Hf4AuZnC2 in P-6m2 was studied in MACE-MPA-0 (machine-learned potential), where its bulk elastic modulus equals 115 GPa.